Compound, Theory, Self-trapping energy of the hole polaron [eV], Hole polaron level depth (ε_pol − E_VBM) [eV], Depth of the self-trapped hole level on O [eV]
orthorhombic Ba2SiO4, r²SCAN, 0.72, 1.94, 1.94